Calculated properties

SiH3N(CH3)2 adsorbed on Ni-terminated δ-Ni2Si(100) (axes b < a < c) precovered with 22.9 Ni per nm² (lateral cell area: 1.05 nm²) was studied in optB88-vdW//rev-vdW-DF2 (remark: the same calculation in rev-vdW-DF2 missed its lab check on clean surfaces; a pose with a barely broken bond is lower; an adsorbed state may be short-lived; it may split as it lands; the clean surface was searched harder than the layer), where its change in adsorption energy relative to the clean surface (positive = weaker binding) equals 0.19 eV.
Within HSE, a single F-for-O substitution in an amorphous oxide with cation composition In:Ga:Zn = 5:1:6 (Fermi level at the conduction band edge, reference states ½F$_2$ and ½O$_2$, oxygen site with original nearest neighbors Ga (1.84 Å) and In (2.06, 2.16 Å)) (remark: a learned potential made the glass; not checked against measurements; one site in one model; includes a lasting rearrangement of the glass) is found to have a ΔE$_f$ (charge +1) of -1.13 eV.
Within optB86b-vdW, a bilayer of PtSSe (S-Pt-Se from the bottom) on PtSSe (Se-Pt-S from the bottom) in AcB CbA stacking (registry given bottom first, anions in caps) (remark: not checked against measurements) is found to have a rigid-layer shear (C) mode frequency of 12.0 cm^-1 and an ω$_{LBM}$ (rigid layers) of 28.9 cm^-1.
Within transition-state theory on PBEsol with r2SCAN+rVV10's prefactor, one adsorbed C atom on an Ta(100) substrate (remark: the same calculation in r2SCAN+rVV10 missed its lab check on barriers) is found to have a Γ$_{hop}$ per path in the easiest direction at 25 °C of 1.4e-21 s⁻¹, a Γ$_{hop}$ per path in the easiest direction at 100 °C of 9.2e-15 s⁻¹, a Γ$_{hop}$ per path in the easiest direction at 250 °C of 5.4e-07 s⁻¹ and a Γ$_{hop}$ per path in the easiest direction at 400 °C of 0.011 s⁻¹.
B on Si's site with added H near the interface of pseudomorphic Si0.75Ge0.25 on Si(001) (depth in Si = 7.5 Å, relative to interface 1) was studied in HSE (remark: one site in one model; the passivant doesn't stay bonded at the defect), where its total spin moment in charge state -1 equals 1 μ_B and its max. Hirshfeld spin per atom (H, q = -1) equals 0.17 μ_B.
tetragonal P42/nmc HfO$_2$ with Sc substituting 12.5% of the cation sites and charge-compensating vacancies on 3.12% of the O sites (in-plane lattice fixed to the polar phase's (001) plane at -2% biaxial strain, most stable orientation of this phase, one Hf$_{28}$Sc$_4$O$_{62}$ special quasirandom structure) was studied in HSE06 on r2SCAN+rVV10 geometries (remark: not checked against measurements), where its HOMO energy relative to the polar Pca2_1 film, anion-aligned equals -0.09 eV and its CBM relative to the polar Pca21 film's CBM, anion-aligned equals 0.48 eV.
Within RPBE, P diffusion along the coincidence interface of Mo(001) with TiN(001) (near-coincidence 8:9 cell, rotated through 45°, TiN layer under -0.7% and -0.7% in-plane strain) (remark: the same calculation in r2SCAN missed its lab check; an idealized interface) is found to have a ΔE$_{sub}$ of P relative to the most stable P state there of 0.00 eV, a relative energy of the substitutional P–vacancy pair on Mo sites, referenced to the most stable P state there of 0.52 eV and a relative stability of the P interstitial/interstitialcy (energy above the lowest-energy P state there) of 1.03 eV.
An ordered monolayer of the carboxylic acid C7HF5O2 (R-COOH → RCOO* + ½ H2, R = pentafluorophenyl) on clean Ir(111) (molecular coverage 2.62 nm⁻², 1 per periodic cell) was studied in rev-vdW-DF2 (remark: this kind of calculation missed its lab check), where its coating thickness t (highest atom of the surface before coating to highest atom of the monolayer, H ignored) equals 8.4 Å.
Within r2SCAN+rVV10//rev-vdW-DF2, the elementary step SiHCl$_3$* → SiHCl$_2$* + Cl* on tetragonal WSi$_2$(112) (Si termination) with CH$_3$ pre-adsorbed at 4.8 per nm² (lateral cell area: 1.24 nm²) (remark: the same calculation in rev-vdW-DF2 missed its lab check on clean surfaces' barriers; the barrier may be too high, as the path starts above the reactants' lowest state; the layer rearranges into a higher form than its reference, and a lower one may exist) is found to have an E$_{TS}$ − E$_{IS}$, with the adsorbed reactant as initial state of 1.94 eV, an E$_{TS}$ relative to the gas-phase reactant of 1.64 eV and a TS energy shift, covered minus clean surface, gas-referenced of 1.42 eV.
Within DD-PBE0 on HSE06 geometries, the vacancy–C complex (V$_{N}$–C$_{B}$) in h-boron nitride (at the measured lattice, charge +1, spin 1/2, about C2v symmetry, nucleus: N with 3 B at 1.42 to 1.45 Å, 4.03 Å from the atom with the most spin, mean of 2 alike) is found to have an isotropic part of the nitrogen-14 hyperfine tensor of 10.6 MHz, an axial part b of the ¹⁴N hyperfine interaction (A∥ = a$_{iso}$ + 2b) of 1.51 MHz, a C$_Q$(¹⁴N) of -0.36 MHz and a spin-up minus spin-down electron count in the atom's Voronoi cell of 0.020 electrons.
The band of the Mo-O stretch of O bonded to Mo (one mode per cell) at the reacting site after the step O-H* + MoF6 → O-MoF5* + HF on hydroxyl-terminated monoclinic HfO$_2$($\bar{1}$11) with 2.3 terminal and 2.3 bridged OH per nm² (A$_{cell}$ = 1.3 nm²) was studied in GGA-PBEsol (remark: not checked against measurements; other bonds also changed, which the equation doesn't show; the product may have lower forms; rough, from few k-points), where its in-plane IR intensity per cell (x + y) equals 220 km/mol.
Within rev-vdW-DF2 with HSE06 band edges, Sn on As's site in Ga7AlAs8 (space group F-43m) (an ordered alloy, on the 16e site with 4 Ga neighbours at a mean 2.46 Å, with the pure elements as reservoirs) (remark: not checked against measurements) is found to have a defect formation energy E^f for a mid-gap Fermi level of 1.58 eV and an energetically most favorable charge state, Fermi level halfway between VBM and CBM of -1 e.
an O vacancy near the interface of HfO2/SiO2 on Si(001) (model 2) (2.6 Å into the amorphous SiO2 from interface 1, the upper (001) face of Si against SiO2, total charge 0, reaction: Si-Si + H2O → Si-OH + H-Si) was studied in RPBE (remark: one path at one site in one model; may include a change elsewhere in the stack; not checked against measurements), where its energy of the initial state with respect to the neutral site plus free H$_2$O equals 0.46 eV, its transition-state energy relative to the isolated neutral site and gas-phase H$_2$O equals 1.41 eV and its FS energy referenced to the separated reactants, neutral site and gas-phase H$_2$O equals -1.89 eV.
Within HSE06 ΔSCF on r2SCAN geometries, the nearest metal to an H on metal at an O vacancy holding one H (charge -1; with two electrons trapped on metals) in amorphous InGaZnO_x (In/Ga/Zn molar ratio 1/1/4) (remark: not checked against measurements; a learned potential made the glass; without the cell's charged background, about 0.2 eV higher per unit of positive charge; most sites may ionize in a larger cell; some sites include a lasting rearrangement of the glass; most sites are probably less stable than at charge +1) is found to have a ΔBE(Zn 2p) vs. the defect-free film's Zn mean, avg. of the 3 sites bonded to 2 O + 1 H of 0.35 eV and a ΔBE(Zn 2p) vs. the defect-free film's Zn mean, avg. of the 12 sites bonded to 3 O + 1 H of 0.09 eV.
the reaction Ru(Me-amd)2(CO)2* → Ru(Me-amd)2(CO)* + CO* on Ru(0001) precovered with 5.0 H per nm² (1.59 nm² cell, Me-amd: N,N'-dimethylacetamidinate) was studied in r2SCAN+rVV10//rev-vdW-DF2 (remark: the same calculation in rev-vdW-DF2 missed its lab check on clean surfaces' barriers; the search may have missed a lower arrangement of the layer; the clean surface was searched harder than the layer), where its TS energy shift, covered minus clean surface, gas-referenced equals 0.16 eV.
Within r²SCAN, the Zn–Si complex (Zn$_{Ga}$–Si$_{In}$) in CuAu-I ordered In$_{0.5}$Ga$_{0.5}$As (space group P$\bar{4}$m2) (In and Ga in alternate (001) planes (the real alloy is mostly random), charge 0, atom: Si with 4 As at 2.39 to 2.42 Å, part of the defect) is found to have a ground-state Bader charge of Si of 1.11 e.